Calculated properties

compound	space group	case	functional	remark	energy of substitution [eV]
ordered Ge₀.₁₂₅Si₀.₈₇₅	R3	As_{Ge}, 1 out of 4	DFT-r2SCAN	-	0.13
TiTa₂NbC₄	R3m	Mg_{Ti}, 1 out of 4	PET-OMat-S (machine-learned potential)	-	3.03
TlAlF₄ (thallium tetrafluoroaluminate)	I4/mcm	Ge_{Al}, 1 out of 4	RPBE	-	6.27
BaSnF4	P4/nmm	Bi substituting for Sn, 1 in 4	MACE-MPA-0+D3(BJ) (machine-learned potential)	-	0.95
L21 LuAu₂In	-	Pd_{Au}, 1 out of 16	PET-OMat-S (machine-learned potential)	-	-0.42
MgCuP	Pnma	Ni substituting for Cu, 1 in 8	PET-OMat-S (machine-learned potential)	-	-0.36
GeHfO₄	P6₃mc	Ga_{Ge}, 1 out of 6	DFT-PBE	-	2.23
thortveitite (scandium disilicate)	-	Sb_{Si}, 1 out of 6	SevenNet-0+D3(BJ) (machine-learned potential)	-	6.31
Ta₃B₄	Immm	Zr_{Ta} (12-fold site), 1 out of 15	DFT-PBEsol	-	-0.86
SiC (silicon carbide)	Imm2	Ga_{Si} (site 2 of 3), 1 out of 15	DFT (LDA)	doubtful: it includes the strain energy of another functional's geometry	1.01
Ag (silver)	-	Si_{Ag}, 1 out of 27	PET-OMat-S (machine-learned potential)	-	0.58
Al₆P₂NAs₃	P31m	Sn_{Al} (site 1 of 3), 1 out of 18	DFT-r2SCAN	-	2.67